| compound | space group | system | functional | remark | work function [eV] |
|---|---|---|---|---|---|
| CuLaRuY | - | (110)-oriented slab, thickness ≈ 7 Å, Au substituted for the outermost Cu | HSE06 | - | 3.3 |
| Pt2Cu3 | P42/m | (001) surface, 7.6 Å film | r²SCAN+SOC | - | 5.2 |
| Se2Te2TiZr | Pm | 2D slab, layer number N = 1 | r²SCAN+D3(BJ) | - | 5.1 |
| Ir3Mg2Sb | P-3m1 | (10-10) surface, film thickness 3.8 Å | HSE06 | - | 4.1 |
| BaIn2PdPt | P4/nmm | (1 0 0) surface, film thickness 9.5 Å | PBEsol | doubtful: the cells may differ in a second way, such as a distortion that only some of them made, so their differences needn't come from the stated change | 3.5 |
| SrMgAu5 | I-4m2 | (100) surface, 7.1 Å film | HSE06 | doubtful | 4.3 |
| S4Sb6Se2Te3 | - | neutral vacant antimony site (site 5 of 6) in a sheet, calculated in a cell of 30 atoms | LDA | doubtful | 4.8 |
| CaMg2Rh | Pnma | (0 1 0) surface, film thickness 3.9 Å | HISS | - | 3.2 |
| AlCo2Ti2 | P4/mbm | (1 0 0) surface, film thickness 6.8 Å | PBEsol | - | 3.9 |
| TiNbRu3Al | Amm2 | (010) surface, 8.6 Å film | PBEsol | - | 4.7 |
| alpha-polonium | - | (0 0 1) surface, film thickness 9.9 Å | r2SCAN | - | 4.3 |
| AlW | - | (001)-oriented slab, ~12 Å thick ({100} of the parent cubic lattice) | optB86b-vdW | - | 3.8 |
| Al4CuRu | P4/nbm | (1 0 1) surface, film thickness 11.7 Å | PBEsol | - | 4.7 |
| ZrAg2 | I4/mmm | (100) surface, 7.0 Å film | PBEsol | - | 3.9 |
| CLa5S4 | I4/m | (1 1 0) surface, film thickness 6.4 Å | r²SCAN+SOC | - | 2.3 |
| AlNi8 | I4/mmm | (0 0 1) surface, film thickness 5.2 Å | optPBE-vdW | - | 5.1 |
| Al2Mo3W3 | R32 | (10-10) surface, film thickness 8.1 Å | r2SCAN | - | 4.4 |
| Mo2Si6Ta | C2/m | (1 0 0) surface, film thickness 11.8 Å | r2SCAN | - | 4.9 |
| CuTa | P4/nmm | (1 1 0) surface, film thickness 7.9 Å | HSE03 | - | 4.3 |
| As4W5 | I4/m | (1 1 0) surface, film thickness 13.6 Å | PBEsol | - | 4.2 |
| Al2CY6 | Fm-3m | (1 1 1) surface, film thickness 22.1 Å | r²SCAN+SOC | - | 3.6 |
| Nb5TiC6 | C2/m | (010) surface, 4.7 Å film | PBEsol | - | 4.0 |
| CuTe2Zr6 | P-62m | (10-10) surface, film thickness 13.1 Å | optPBE-vdW | - | 3.8 |
| PdPt2Sn6 | P-3m1 | (10-10) surface, film thickness 7.9 Å | LDA | - | 4.6 |